* a-InGaZnO4 (cooling rate 270 K/ps), Zn atom (neighbours O at 1.90, 1.97 and 2.10 Å; H at 1.62 Å; nearest metal Zn at 2.83 Å; 1.62 Å from the defect) at an O vacancy holding two H (charge 0; as two H on metals; the missing O was bonded to 3 Zn; nearest metals Zn at 1.6 Å, Zn at 2.1 Å, Zn at 2.3 Å, Zn at 3.1 Å and In at 3.7 Å): r²SCAN (remark: such values missed their lab check; a learned potential made the glass) ⁶⁷Zn NQCC (C_Q) 19.8 MHz, asymmetry parameter η of the electric field gradient tensor 0.24
* amorphous In-Ga-Zn oxide (In:Ga:Zn = 5:1:6), Zn atom (bonded to 3 O and 1 H; to 4 O without the defect; 1.65 Å from the defect) at an O vacancy holding one H (charge -1; as H on metal; the missing O was bonded to 2 In and 2 Zn; nearest metals Zn at 2.0 Å, Zn at 2.1 Å, In at 2.1 Å, In at 2.3 Å and In at 3.7 Å): HSE06 on r2SCAN geometries (remark: such values missed their lab check; a learned potential made the glass; metals trap two of the electrons, and in HSE06 such forms are almost never as stable as charge +1; includes a lasting rearrangement of the glass) ⁶⁷Zn NQCC (C_Q) 25.7 MHz
* amorphous In-Zn-O with In:Zn = 1:3, Zn atom (bonded to 5 O at 1.95 to 2.45 Å), defect-free, melt-quenched sample 2: LAK on r2SCAN geometries (remark: such values missed their lab check; a learned potential made the glass) ⁶⁷Zn NQCC (C_Q) -22.3 MHz
* amorphous In-Zn-O with In:Zn = 1:1, Zn atom (neighbours O at 1.95, 1.99 and 2.05 Å; H at 1.64 Å; nearest metal In at 2.87 Å; 1.64 Å from the defect) at interstitial H (charge -1; as H on metal; nearest metals Zn at 1.6 Å, In at 2.1 Å, In at 2.3 Å, Zn at 2.6 Å and Zn at 3.1 Å): r²SCAN (remark: such values missed their lab check; a learned potential made the glass; usually not the lowest form at this charge; includes a lasting rearrangement of the glass) ⁶⁷Zn NQCC (C_Q) 17.6 MHz, asymmetry parameter η of the electric field gradient tensor 0.78
* amorphous InGaZnO_x (In/Ga/Zn molar ratio 2/1/1), Zn atom (bonded to 4 O; 3.49 Å from the defect) at an O vacancy (charge +2; the missing O was bonded to 2 Ga and 1 Zn; nearest metals Zn at 2.0 Å, Ga at 2.2 Å, Ga at 2.3 Å, Ga at 2.5 Å and Ga at 3.3 Å): r²SCAN (remark: such values missed their lab check; a learned potential made the glass) ⁶⁷Zn NQCC (C_Q) 5.6 MHz, asymmetry parameter η of the electric field gradient tensor 0.63